amorphous In-Ga-Zn-O (In:Ga:Zn = 1:1:4), O atom (bonded to 1 In and 3 Zn; 3.74 Å from the defect) at interstitial H (charge -1; as H on metal; nearest metals Zn at 1.7 Å, Zn at 1.8 Å, Zn at 2.2 Å, Zn at 2.7 Å and Zn at 2.9 Å) by r²SCAN (remark: such values missed their lab check; a learned potential made the glass; usually not the lowest form at this charge; the sign means little, as η is near 1) -> oxygen-17 quadrupolar coupling C_Q 1.87 MHz, quadrupolar asymmetry 0.97
surface reaction Ti(NH)F<sub>4</sub>_ads → Ti(NH)F<sub>3</sub>_ads + F_ads on TiN(100), N/Ti termination by harmonic transition-state theory on rev-vdW-DF2 (remark: this method missed its lab check on barriers) -> log10 of the rate constant of the forward reaction in s⁻¹ at 200 °C 0.2, log10 of the rate constant of the forward reaction in s⁻¹ at 300 °C 2.4, log10 of the rate constant of the forward reaction in s⁻¹ at 400 °C 4.0, log10 k<sub>b</sub> (s⁻¹ per site, unit coverages) at 300 °C 2.6